First-principles data

Compound, System, Functional, Remark, Harmonic wavenumber [cm⁻¹]
OH-terminated wurtzite ZnO(0001) (5.6 bridging OH nm⁻²), "band of the Mo-O stretch of OH bonded to Mo and Zn (mixed with the skeletal bend at Zn bonded to four O; bend of OH bonded to three Zn; one mode per cell) at the reacting site after the step O-H* + MoO2Cl2 → O-MoO2Cl* + HCl, slab model with a cell area of 1.1 nm²", r²SCAN+rVV10, such values missed their lab check in r2SCAN+rVV10; the slab has an unscreened polarization field; the product may have lower forms, 484